DFT results

When Zn2SiO4 (R-3) is measured, the band gap is 5.4 eV (willemite) and the density is 4 g/cm³ (willemite, specific gravity).
Task: estimate the HSE06 result for Zn2SiO4 (space group R-3).
Answer: theoretical least direct gap 4.78 eV, density 4.22 g/cm³ and energy above competing phases -42 meV/atom

Task: estimate the LDA result for Ni4Sb3Te5 (space group No. 146) (compare: mixture).
Answer: volume in LDA 20.05 Å³ per atom and formation energy in LDA -0.254 eV per atom

Q: What does r²SCAN+rVV10 give for anti-Th3P4-type Bi3Tb4 (remark: 4f moments left out)?
A: The largest atomic moment is 0.31 μB, the magnetisation is 0.15 T, the size of the spin polarisation at Fermi level is 17 % and the lead of parallel spins over the best other order is 18 meV per magnetic atom.

Q: What does Boltzmann equation in the hybrid HSE06 give for F2Li2MnO8P2V (space group No. 2)?
A: The share of the lattice thermal conductivity that is tunnelling between modes at 300 K by the Boltzmann equation in HSE06 is 24.07 % and the mean width of the phonons, as a share of their frequency, in HSE06 at 300 K is 6.8 %.

Experimentally, Fe0.8Ni0.2 (alloy) has a saturation moment per atom of 2.22 μB.
Task: estimate the r2SCAN result for Fe4Ni (space group No. 166).
Answer: largest atomic moment 2.98 μB, magnetisation 2.43 T, size of the spin polarisation at Fermi level 54 % and lead of parallel spins over the best other order 138 meV per magnetic atom

Q: What does r2SCAN give for Pd2CuCd (space group P4/mmm)?
A: The magnetic moment is 0.0 μB/atom.

Task: estimate the r2SCAN result for IrLaO4 (space group No. 14).
Answer: bulk modulus 139 GPa

Task: estimate the r²SCAN+rVV10 result for MoO6Sb2 (space group No. 2).
Answer: bulk modulus 56 GPa

Task: estimate the r2SCAN result for the (110) GaLaSe2 surface (space group No. 6) (remark: may be polar).
Answer: surface energy 0.6 J/m2

Task: estimate the r²SCAN+U result for CuMg14O16Zn (space group No. 65).
Answer: density 4.03 g/cm³

Q: What does linear response in r²SCAN give for NSc2 (space group No. 166)?
A: The electron-phonon coupling λ is 0.38.

Task: estimate the r2SCAN result for AsCHf3 (space group No. 63).
Answer: phonon-limited resistivity at 300 K along the best direction in r2SCAN 20.16 μΩ cm